Calculated properties

ωB97X-D3(BJ) gives gaseous RhH(CO)2⁻ (doublet, anion of: dicarbonylhydridorhodium) a lowest Hirshfeld spin population on one carbonyl ligand of 0.05 and a highest Hirshfeld spin population on one carbonyl ligand of 0.23.
ωB97X-D3(BJ) gives gaseous Ir(EtCp)(CO)2⁻ (doublet, anion of: dicarbonyl(ethylcyclopentadienyl)iridium) a lowest Hirshfeld spin population on one carbonyl ligand of 0.16 and a highest Hirshfeld spin population on one carbonyl ligand of 0.30.
ωB97X-D3(BJ) predicts that gaseous RhF(CO)3⁺ (doublet, cation of: tricarbonylfluororhodium) has a lowest Hirshfeld spin population on one carbonyl ligand of 0.00 and a highest Hirshfeld spin population on one carbonyl ligand of 0.01.
ωB97X-D3(BJ) gives gaseous Co(SiH3)(CO)2 (name: dicarbonyl(silyl)cobalt) (remark: a ground state's spin is unsure) a lowest Hirshfeld spin population on one carbonyl ligand of -0.02 and a highest Hirshfeld spin population on one carbonyl ligand of 0.01.
ωB97X-D3(BJ) gives gaseous CoMe(CO)4⁺ (doublet, cation of: tetracarbonyl(methyl)cobalt) a lowest Hirshfeld spin population on one carbonyl ligand of 0.00 and a highest Hirshfeld spin population on one carbonyl ligand of 0.03.